Computed values

the orthorhombic As<sub>2</sub>HfS<sub>2</sub>Zr (100) surface (space group Imm2, #44) (5.3 Å thick film) was studied in HSE, where its theoretical band gap equals 0.00 eV.